Computed values

| Crystal | Symmetry | Case | Theory | Remark | Result |
|---|---|---|---|---|---|
| Ga2AlP3 | P3m1 | neutral Ga-on-P antisite (site 1 of 6), 36-atom cell | DFT-r2SCAN | doubtful | net spin magnetic moment per cell 0.251 μB; largest local magnetic moment (spin contribution) 0.036 μB |
| Sr6N2BiSb | Fm-3m | neutral Sr vacancy, 30-atom cell | DFT-PBEsol | doubtful | net spin magnetic moment per cell 0.443 μB; largest local magnetic moment (spin contribution) 0.052 μB |
| InNH5OF4 | P-1 | neutral F-site vacancy (site 4 of 4), 24-site supercell | DFT-r2SCAN | - | net spin magnetic moment per cell 1 μB; largest local magnetic moment (spin contribution) 0.381 μB |
| Rb2NaRhBr6 | P-3m1 | neutral F at an interstitial site, 30-site supercell | DFT-PBEsol | - | net spin magnetic moment per cell 1 μB; largest local magnetic moment (spin contribution) 0.234 μB |
| delafossite YCuO2 | R-3m | Y-site Ta, on 1 of 7 sublattice sites | TM | doubtful: the moment doesn't fit the electron count, so bands are partly filled on this k-mesh | net spin magnetic moment per cell 0.968 μB; largest local magnetic moment (spin contribution) 0.599 μB |
| open-framework elemental silicon (Si24) | - | vanadium on a lattice site (site 2 of 3), on 1 of 36 sublattice sites | MS-B86bl | - | net spin magnetic moment per cell 1.001 μB; largest local magnetic moment (spin contribution) 1.227 μB |
| chalcopyrite zinc tin diphosphide | - | Sn-site Mg, on 1 of 10 sublattice sites | r²SCAN+D3(BJ) | doubtful: the moment doesn't fit the electron count, so bands are partly filled on this k-mesh | net spin magnetic moment per cell 0.841 μB; largest local magnetic moment (spin contribution) 0.050 μB |
| wolframite-type InVO4 | P2/c | Hg substituting for In, 1 in 4 | r²SCAN+rVV10 | - | net spin magnetic moment per cell 0.991 μB; largest local magnetic moment (spin contribution) 0.155 μB |
| Np2Se5 | P42/nmc | Sb substituting for Se (4-fold site), 10% Sb | HISS | - | net spin magnetic moment per cell 13.19 μB; largest local magnetic moment (spin contribution) 3.627 μB |
| Li2Cu2TeO6 | C2/m | Li-site Na, on 1 of 8 sublattice sites | BEEF-vdW | - | net spin magnetic moment per cell 0.000 μB; largest local magnetic moment (spin contribution) 0.554 μB |
| MgZn2WN4 | I-42m | Sb substituting for Mg, 1 in 5 | r²SCAN+rVV10 | - | net spin magnetic moment per cell 1 μB; largest local magnetic moment (spin contribution) 0.164 μB |
| HgCoC4N4S4 | C2 | neutral Co self-interstitial, 28-site supercell | DFT-r2SCAN | - | net spin magnetic moment per cell 7 μB; largest local magnetic moment (spin contribution) 2.487 μB |
| Hf3ZrS5Se3 | P3m1 | neutral S-site vacancy (site 5 of 5), 36-site supercell | r²SCAN+D3(BJ)-ATM | doubtful: the moment doesn't fit the electron count, so bands are partly filled on this k-mesh | net spin magnetic moment per cell 1.827 μB; largest local magnetic moment (spin contribution) 0.263 μB |
| SrNb2V2O11 | Cm | vanadium-site Sn (site 1 of 2), on 1 of 4 sublattice sites | DFT-r2SCAN | - | net spin magnetic moment per cell 1 μB; largest local magnetic moment (spin contribution) 0.817 μB |
| AgGaP2Se6 | P-31c | Ga-site Cd, on 1 of 4 sublattice sites | r²SCAN+rVV10 | - | net spin magnetic moment per cell 1 μB; largest local magnetic moment (spin contribution) 0.141 μB |
| GeBi4Te7 | P-3m1 | Bi-site Nb (site 2 of 2), on 1 of 12 sublattice sites | DFT (LDA) | - | net spin magnetic moment per cell 1.985 μB; largest local magnetic moment (spin contribution) 1.320 μB |
| ordered Hf0.25Zr0.75O2 | P-4m2 | Zr-site Y (site 1 of 2), 8.33% Y substitution | DFT-PBEsol | doubtful: the moment doesn't fit the electron count, so bands are partly filled on this k-mesh | net spin magnetic moment per cell 0.832 μB; largest local magnetic moment (spin contribution) 0.042 μB |
| MgTiSiO5 | P1 | Mg-site Cu (site 2 of 2), on 1 of 4 sublattice sites | DFT-r2SCAN | - | net spin magnetic moment per cell 1 μB; largest local magnetic moment (spin contribution) 0.681 μB |
| LaZrTe3 | C2/m | Zr-site Ti, on 1 of 6 sublattice sites | HSEsol | - | net spin magnetic moment per cell 1.015 μB; largest local magnetic moment (spin contribution) 1.383 μB |
| RbSnSe2S | P-1 | Se-site P (5-fold site), on 1 of 12 sublattice sites | MS1 | - | net spin magnetic moment per cell 1.002 μB; largest local magnetic moment (spin contribution) 0.296 μB |
| orthorhombic lanthanum scandium oxide | Pnma | O-site P (5-fold site), 8.33% P substitution | DFT-PBEsol | - | net spin magnetic moment per cell 1 μB; largest local magnetic moment (spin contribution) 0.419 μB |
| Mg2Zn5FeSe4Te4 | Cm | short dopant–dopant distance | DFT-r2SCAN | - | net spin magnetic moment per cell 8 μB; largest local magnetic moment (spin contribution) 3.515 μB |
| LaHCl2 | R3m | neutral La vacancy, 28-atom cell | N12 | - | net spin magnetic moment per cell 1.001 μB |
| potassium dichromate(VI) | C2/c | neutral Cr-site vacancy, 44-site supercell | DFT-PBEsol | doubtful: the cell isn't fully relaxed | net spin magnetic moment per cell 6 μB; largest local magnetic moment (spin contribution) 1.654 μB |